Computed values

the gas-phase dissociation CH2OMe⁻ (rearranged) → CH3OCH + H⁻, parent molecule: methoxymethyl radical; ωB97M-V//ωB97X-D3(BJ) (remark: not checked against measurements); E_diss at 0 K: 4.39 eV
loss of neutral OH from WO2(OH)2⁻ to form WO2(OH)⁻ in the gas phase; ωB97M-V//ωB97X-D3(BJ) (remark: not checked against measurements); E_diss at 0 K: 3.99 eV